DFT results

interstitial O at the asymmetric 33.6° grain boundary (-2 -13 5)/(-3 -3 2) (Σ33) in bcc Mo (site ranked 28 of 90 from the most stable by a learned potential, 0.72 solute atoms per nm²) was studied in DFT-PBEsol (remark: not checked against measurements), where its segregation energy E_seg, referenced to the lowest-energy site in bulk Mo (negative means segregation is favorable) equals -2.08 eV.